Q: What does DFT (PBEsol) give for Ba3LaO4 (Pmn21)?
A: The volume is 23 Å³ per atom.

Q: What does DFT (PBEsol) give for Sn substituting for Bi in a sheet of CuZnBi (1 in 8)?
A: The substitutional energy is 0.1 eV.

Q: What does HSE06 hybrid DFT give for ordered Ba4As2Se0.5S0.5 (F-43m, no. 216)?
A: The formation energy is -1.5 eV/atom.

Task: estimate the r2SCAN meta-GGA result for ordered In0.5Al0.5As0.5Sb0.5 (P3m1, no. 156) (remark: doubtful: the gap is so narrow that the bands may be crossed or inverted).
Answer: theoretical direct gap Eg,dir 0.116 eV

Q: What does EV93 give for Zr3NbAl2C2 (P3m1)?
A: The electronic DOS in a window of about ±0.2 eV centered on the Fermi energy is 0.382 states/eV per atom.

Q: What does PET-MAD-S 1.6 (machine-learned potential) give for Sn3Si4C3 (Cm, no. 8)?
A: The VRH shear modulus G is 61.63 GPa, the VRH Young's modulus is 156.2 GPa, the Poisson's ratio (Voigt–Reuss–Hill average) is 0.268, the polycrystalline longitudinal elastic wave velocity vl is 6.184 km s⁻¹, the polycrystalline shear wave velocity is 3.483 km s⁻¹ and the Debye temperature from elastic wave velocities is 453.2 K.

Task: estimate the HSE06 hybrid DFT result for MoRu4Ni3 (Pmm2, no. 25).
Answer: electronic DOS in a window of about ±0.4 eV centered on the Fermi energy 0.741 states/eV per atom

Task: estimate the HSE06 hybrid DFT result for a neutral La-on-Mg antisite in MgLaPd (P-62m) (27-atom cell, from the pure elements) (remark: doubtful: it includes the strain energy of another functional's geometry).
Answer: ΔEf 0.7 eV